Computed values

Si, substitutional Mn impurity (Mn$_{Si}$), charge +1, spin 1, about Td symmetry, nucleus: Si with 4 Si at 2.36 Å, 5.95 Å from the atom with the most spin, mean of 12 alike
functional: HSE
remark: may be spin-contaminated; the isotropic part lacks core polarization
A$_{iso}$(²⁹Si): 3.17 MHz
²⁹Si anisotropic hyperfine parameter b (with A∥ = a + 2b): 1.73 MHz